First-principles data

Within PBEsol+U, ULi$_2$Br$_6$ (space group C2/m) is found to have a net spin moment of 0.22 μB per atom. Within HSE06+D3(BJ), a 2D form of V$_2$Hf$_3$S$_{10}$ (space group C2/m) (1L nanosheet) is found to have a net spin moment of 0.13 μB per atom. Within GGA-PBEsol, a (0001)-oriented surface of Ga$_3$Fe$_2$ (space group P$\bar{3}$m1) (film thickness 19.5 Å) is found to have a net spin moment of 0.75 μB per atom. Within GGA-PBEsol, a (111)-oriented surface of Ga$_2$Ti$_6$C (space group Fm$\bar{3}$m) (film thickness 14.0 Å) (remark: doubtful) is found to have a net spin moment of 0.21 μB per atom. A 2D form of Fe$_3$GeTe$_2$ (space group P6$_3$/mmc) (thickness of 2 layers) was studied in r2SCAN+D3(BJ), where its net spin moment equals 1.17 μB per atom. The (110) surface of AgSnCrSe3 (space group Cmcm) (10.8 Å film) was studied in r2SCAN meta-GGA, where its net spin moment equals 0.50 μB per atom. Within HSE12, a (100)-oriented surface of MnCaCsCl$_6$ (space group C2) (film thickness 10.4 Å) is found to have a net spin moment of 0.44 μB per atom. Within HISS, BaRuTeO6 (space group P312) is found to have a net spin moment of 0.22 μB per atom. Within WC, a (110)-oriented surface of BiInCuCo (space group Pmc2$_1$) (film thickness 6.4 Å) is found to have a net spin moment of 0.26 μB per atom. Within r2SCAN meta-GGA, a (100)-oriented surface of Zn$_2$Ni$_6$Pt (space group C2/m) (film thickness 15.1 Å) is found to have a net spin moment of 0.38 μB per atom. A (110)-oriented surface of ordered Fe$_2$Ga$_{0.5}$Al$_{2.5}$ (space group P4/mmm) (film thickness 4.1 Å) was studied in r2SCAN meta-GGA, where its net spin moment equals 0.95 μB per atom. Within DFT-LDA, a slab model of the (100) surface of CoIr$_4$Ru$_4$ (slab thickness of about 8 Å, indexed in the ordered cell, Ir atoms nearest the surface replaced with Rh) is found to have a net spin moment of 0.04 μB per atom. A (100)-oriented surface of Ni$_2$Pt$_4$Fe$_3$ (space group C2/m) (film thickness 7.8 Å) was studied in HSE06 hybrid DFT, where its net spin moment equals 1.52 μB per atom. The (100) surface of Pt2Ni5 (space group C2/m) (11.9 Å film) was studied in GGA-PBEsol, where its net spin moment equals 0.62 μB per atom. Ni$_5$Pt (space group P$\bar{3}$m1) was studied in r2SCAN meta-GGA, where its net spin moment equals 0.69 μB per atom. Mo$_6$FeVB$_8$ (space group Cm) was studied in HISS, where its net spin moment equals 0.23 μB per atom.